Simulation summary

## GaMe3 adsorbed on bare α-Al2O3(0001), molecular adsorption, coverage 0.73 nm⁻²
ωB97M-V//r2SCAN+rVV10 results
remark: not checked against measurements; at best metastable, as a reacted form is lower in r2SCAN+rVV10
adsorption energy, defined as E(adsorbate/surface) − E(surface) − E(free adsorbate): -1.76 eV

## Si3H8/CoSi2(111) (Si termination, CH2CHCH2 precoverage 6.3 nm⁻²), slab area 1.12 × 10⁻¹⁴ cm² per cell
r2SCAN+rVV10//rev-vdW-DF2 results
remark: the same calculation in rev-vdW-DF2 missed its lab check on clean surfaces; the surface itself rearranges; the search may have missed a lower arrangement of the layer
energy of adsorption (negative = exothermic): -0.44 eV
coverage-induced change in adsorption energy from the clean surface (positive if weaker): 0.06 eV

## atomic N adsorbed on bare AlN(10-10), coverage 1.08 per nm²
RPBE-D3//r2SCAN+rVV10 results
remark: not checked against measurements
adsorption energy, defined as E(adsorbate/surface) − E(surface) − E(free adsorbate): -2.69 eV
adsorption energy using one-half the total energy of free N2 as the zero: 2.36 eV

## GaEt3 adsorbed on hydroxylated monoclinic HfO2(-111), with 2.3 terminal OH and 2.3 bridging OH per nm², molecular adsorption, coverage 0.76 nm⁻²
HSE06-D3//r2SCAN+rVV10 results
remark: not checked against measurements
adsorption energy, defined as E(adsorbate/surface) − E(surface) − E(free adsorbate): -1.71 eV

## BH3-adsorbed hydroxylated m-ZrO2 (-111) surface, 4.5 bridging OH groups/nm², molecular adsorption, coverage 0.75 nm⁻²
rev-vdW-DF2//r2SCAN+rVV10 results
remark: not checked against measurements; counts from the monomer, though the vapour can be largely dimers; a bond of the surface opens
adsorption energy, defined as E(adsorbate/surface) − E(surface) − E(free adsorbate): -2.02 eV

## SiH4 on clean α-MoO3(010), molecular adsorption, coverage 0.77 nm⁻²
ωB97M-V//r2SCAN+rVV10 results
remark: not checked against measurements; at best metastable, as a reacted form is lower in r2SCAN+rVV10
adsorption energy, defined as E(adsorbate/surface) − E(surface) − E(free adsorbate): -0.22 eV

## tetrahydrofuran adsorbed on α-cristobalite SiO2(101) with 4.9 single silanols per nm², molecular adsorption, coverage 0.61 nm⁻²
r2SCAN+rVV10 results
remark: this method missed its lab check
adsorption energy, defined as E(adsorbate/surface) − E(surface) − E(free adsorbate): -0.82 eV

## MoOI2 adsorbed on Mo(110) precovered with 14.3 Si per nm², 1.12 nm² cell
RPBE//rev-vdW-DF2 results
remark: the same calculation in rev-vdW-DF2 missed its lab check on clean surfaces; the surface itself rearranges
energy of adsorption (negative = exothermic): -1.76 eV

## H2O adsorbed on Si-terminated tetragonal MoSi2(112) precovered with 7.3 O per nm², 1.24 nm² cell
optB88-vdW//rev-vdW-DF2 results
remark: the same calculation in rev-vdW-DF2 missed its lab check on clean surfaces; the surface itself rearranges; the layer rearranges into a lower form than its reference; the layer has a lower arrangement that the search missed; may include a further rebuilding of the surface
energy of adsorption (negative = exothermic): -0.76 eV
coverage-induced change in adsorption energy from the clean surface (positive if weaker): -0.34 eV

## HNMe2 adsorbed on bare Ge(100), with buckled dimers (p(2×2)), molecular adsorption, coverage 0.78 nm⁻²
RPA@PBEsol//r2SCAN+rVV10 results
remark: this method missed its lab check
adsorption energy, defined as E(adsorbate/surface) − E(surface) − E(free adsorbate): -1.48 eV

## hexafluoroacetylacetone (enol) adsorbed on θ-TaN(0001), with a full layer of NH in the places of the next N, molecular adsorption, coverage 1.12 nm⁻²
vdW-DF2 results
remark: not checked against measurements; an idealized termination
adsorption energy, defined as E(adsorbate/surface) − E(surface) − E(free adsorbate): -0.77 eV

## HCl/δ-Ni2Si(100) (Ni-terminated, axes b < a < c)
r2SCAN+rVV10//rev-vdW-DF2 results
remark: the same calculation in rev-vdW-DF2 missed its lab check; some starts fell apart, so it may be short-lived
energy of adsorption (negative = exothermic): -0.60 eV

## Al(CH3)Cl2(ads) on RuAl(100) with Al termination
optB88-vdW//rev-vdW-DF2 results
remark: the same calculation in rev-vdW-DF2 missed its lab check
energy of adsorption (negative = exothermic): -2.25 eV
formation energy (reference phases: Al(s), CH4(g), HCl(g), H2(g)): -4.03 eV

## AlMe3 adsorbed on Si(111), with one OH on each top Si atom, molecular adsorption, coverage 0.87 nm⁻²
RPA@PBEsol//r2SCAN+rVV10 results
remark: not checked against measurements; an idealized termination; counts from the monomer, though the vapour can be largely dimers
adsorption energy, defined as E(adsorbate/surface) − E(surface) − E(free adsorbate): -0.91 eV

## AlH3 on Co(0001)
rev-vdW-DF2 results
remark: this method missed its lab check; some starts fell apart, so it may be short-lived
energy of adsorption (negative = exothermic): -2.44 eV
formation energy relative to Al(s) and H2(g): -1.06 eV

## SiH(NMe2)3 adsorbed on Si0.5Ge0.5(100)-(2×1), with one H on each dimer atom, coverage 0.82 per nm², intact
RPBE-D3//r2SCAN+rVV10 results
remark: not checked against measurements; one random arrangement of the alloy
adsorption energy, defined as E(adsorbate/surface) − E(surface) − E(free adsorbate): -0.53 eV

## Ni(Me-amd)2 adsorbed on Ni/Si-terminated NiSi(111), Me-amd: N,N'-dimethylacetamidinate
rev-vdW-DF2 results
remark: this method missed its lab check
energy of adsorption (negative = exothermic): -4.87 eV
formation energy (reference phases: Ni(s), CH4(g), NH3(g), H2(g)): 5.56 eV

## SiHCl3 adsorbed on an amorphous Si3N4 surface carrying 4.3 NH2 and 4.3 NH groups per nm², molecular adsorption, coverage 0.86 nm⁻²
ωB97M-V//r2SCAN+rVV10 results
remark: not checked against measurements; one small patch, and a learned potential made the glass; the surface is metastable, as it has a lower form
adsorption energy, defined as E(adsorbate/surface) − E(surface) − E(free adsorbate): -0.84 eV

## iPrOH adsorbed on W(110), with half a layer of O in threefold hollows (2×1), molecular adsorption, coverage 0.88 nm⁻²
rev-vdW-DF2 results
remark: not checked against measurements
adsorption energy, defined as E(adsorbate/surface) − E(surface) − E(free adsorbate): -0.97 eV

## AlMe2Cl adsorbed on fluorinated rutile GeO2(110), with 5.6 terminal F and 5.6 bridging F per nm², coverage 0.93 per nm², intact
RPBE-D3//r2SCAN+rVV10 results
remark: not checked against measurements; the gap nearly closes, so it's sensitive to the cell and method; depends on the slab's thickness; counts from the monomer, though the vapour can be largely dimers; at best metastable, as a reacted form is lower in r2SCAN+rVV10
adsorption energy, defined as E(adsorbate/surface) − E(surface) − E(free adsorbate): -0.80 eV

## HNMe2 adsorbed on bare TiN(111), ending in Ti, coverage 1.08 per nm², intact
vdW-DF2 results
remark: the same calculation in r2SCAN+rVV10 missed its lab check; at best metastable, as a reacted form is lower in r2SCAN+rVV10
adsorption energy, defined as E(adsorbate/surface) − E(surface) − E(free adsorbate): -0.99 eV

## CH2NH(ads) on TaSi2(10-12) with Si termination
optB88-vdW//rev-vdW-DF2 results
remark: the same calculation in rev-vdW-DF2 missed its lab check; the surface itself rearranges
energy of adsorption (negative = exothermic): -2.07 eV
formation energy w.r.t. CH4(g) + NH3(g) + H2(g): 0.28 eV

## atomic chlorine on the aluminum/nickel-terminated NiAl(110) surface precovered with oxygen at 10.7 atoms/nm², slab area 0.94 × 10⁻¹⁴ cm² per cell
RPBE//rev-vdW-DF2 results
remark: the same calculation in rev-vdW-DF2 missed its lab check on clean surfaces; the surface itself rearranges
energy of adsorption (negative = exothermic): -2.58 eV
coverage-induced change in adsorption energy from the clean surface (positive if weaker): 0.20 eV

## SiH3(OH) adsorbed on the clean Cu(111) surface, molecular adsorption, coverage 1.14 nm⁻²
RPBE results
remark: the same calculation in r2SCAN+rVV10 missed its lab check; at best metastable, as a reacted form is lower in r2SCAN+rVV10
adsorption energy, defined as E(adsorbate/surface) − E(surface) − E(free adsorbate): -0.03 eV

## C2H4 on the (111) surface of iridium precovered with 3.9 CO species per nm², slab area 1.03 × 10⁻¹⁴ cm² per cell
RPBE//rev-vdW-DF2 results
remark: the same calculation in rev-vdW-DF2 missed its lab check on clean surfaces
energy of adsorption (negative = exothermic): -0.19 eV
coverage-induced change in adsorption energy from the clean surface (positive if weaker): 0.41 eV

## atomic Cl adsorbed on Al-terminated θ-CuAl2(001) precovered with 10.9 N per nm², slab area 1.46 × 10⁻¹⁴ cm² per cell
r2SCAN+rVV10//rev-vdW-DF2 results
remark: the same calculation in rev-vdW-DF2 missed its lab check on clean surfaces; the surface itself rearranges; may include a further rebuilding of the surface
energy of adsorption (negative = exothermic): -3.91 eV
coverage-induced change in adsorption energy from the clean surface (positive if weaker): 0.00 eV

## CH2CHOH on Ru(0001)
RPBE//rev-vdW-DF2 results
remark: the same calculation in rev-vdW-DF2 missed its lab check
energy of adsorption (negative = exothermic): -0.42 eV
formation energy w.r.t. CH4(g) + H2O(g) + H2(g): 2.74 eV

## adsorbed SiHCl3 on 4H-SiC(0001):OH with every surface Si site bearing one OH, molecular adsorption, coverage 1.02 nm⁻²
RPBE-D3//r2SCAN+rVV10 results
remark: not checked against measurements; an idealized termination
adsorption energy, defined as E(adsorbate/surface) − E(surface) − E(free adsorbate): -0.33 eV

## CH3CCH/TiSi2(021) adsorption system (C49 phase, Si outermost layer, axes ordered a < c < b)
rev-vdW-DF2 results
remark: this method missed its lab check
energy of adsorption (negative = exothermic): -2.24 eV
formation energy relative to CH4(g) and H2(g): 2.60 eV

## adsorbed HfCl4 on fluorinated bixbyite-phase In2O3(111) with an F density of 10.1 nm⁻², molecular adsorption, coverage 0.56 nm⁻²
r2SCAN+rVV10 results
remark: not checked against measurements; one of several forms of this termination; a bond of the surface opens
adsorption energy, defined as E(adsorbate/surface) − E(surface) − E(free adsorbate): -2.53 eV

## CF adsorbed on the clean Rh(111) surface, molecular adsorption, coverage 1.01 nm⁻²
r2SCAN+rVV10 results
remark: this method missed its lab check
adsorption energy, defined as E(adsorbate/surface) − E(surface) − E(free adsorbate): -5.49 eV

## adsorbed Si2H6 on clean MgO(100), molecular adsorption, coverage 0.71 nm⁻²
ωB97M-V//r2SCAN+rVV10 results
remark: not checked against measurements
adsorption energy, defined as E(adsorbate/surface) − E(surface) − E(free adsorbate): -0.56 eV